DFT (r2SCAN) run on L10 VPt, (100) surface, terminated by half a layer of Pt, with V beneath finished: moment within spheres of topmost atoms (V) = 1.61 μB
DFT (r2SCAN) run on V2S3 (P-1, #2), (010) surface, VS2-terminated, with V2S2 beneath finished: moment within spheres of topmost atoms (V) = 0.99 μB
r2SCAN+U run on MnSb2O4 (P4_2/mbc, #135), (110) surface, O-terminated, with Sb and O beneath finished: moment within spheres of topmost atoms (Mn) = 4.16 μB
DFT (r2SCAN) run on NbMn2P12 (C2/c, #15), (001) surface, P-terminated, with Mn beneath finished: moment within spheres of topmost atoms (Nb) = 0.67 μB
r2SCAN+U run on Sr6YMn(BO3)6 (P-1, #2), (3-10) surface, terminated by 2 O, with O beneath finished: moment within spheres of topmost atoms (Mn) = 3.29 μB
DFT (r2SCAN) run on Co3FeS4 (P-43m, #215), (110) surface, terminated by half a layer of Co2S2, with CoFeS2 beneath finished: moment within spheres of topmost atoms (Co) = 2.02 μB, moment within spheres of topmost atoms (Fe) = 2.97 μB
DFT (r2SCAN) run on FeCr2S4 (C2/m, #12), (100) surface, terminated by half a layer of Fe, with 2 S beneath finished: moment within spheres of topmost atoms (Fe) = 3.08 μB, moment within spheres of topmost atoms (Cr) = 2.66 μB
r2SCAN+U+rVV10 run on FeCl2·2H2O (C2/m, #12), (110) surface, H-terminated, with ClO beneath finished: moment within spheres of topmost atoms (Fe) = 3.44 μB
r2SCAN+rVV10 run on C22H24CuN4O4 (P-1), (010) surface, ending in H (out of C2H) over CH2, 2 C (out of C2H) and H finished: moment within spheres of topmost atoms (Cu) = 0.65 μB
DFT (r2SCAN) run on MnCo5Al4 (P4/mmm, #123), (110) surface, MnCo5Al4-terminated, with MnCo5Al4 beneath finished: moment within spheres of topmost atoms (Co) = 1.36 μB, moment within spheres of topmost atoms (Mn) = 3.57 μB
r2SCAN+U run on UV3O10 (P-1, #2), (001) surface, O-terminated, with O beneath finished: moment within spheres of topmost atoms (V) = 0.00 μB
r2SCAN+rVV10 run on AmSb (Fm-3m), (100) surface, ending in AmSb over AmSb finished: moment within spheres of topmost atoms (Am) = 6.45 μB
r2SCAN+U run on CrSb(PO4)2 (P2_1/m, #11), (010) surface, terminated by 2 O, with CrSbP2O4 beneath finished: moment within spheres of topmost atoms (Cr) = 2.37 μB
r2SCAN+U run on CoGa2F9 (C2/m), (100) surface, ending in half a plane of F over Ga finished: moment within spheres of topmost atoms (Co) = 3.00 μB
DFT (r2SCAN) run on InRu2O6 (P-3m1, #164), (0001) surface, In-terminated, with 3 O beneath finished: moment within spheres of topmost atoms (Ru) = 0.74 μB
DFT (r2SCAN) run on CeIr2Si2 (I4/mmm), (101) surface, ending in half a plane of Ce over Ir finished: moment within spheres of topmost atoms (Ce) = 1.04 μB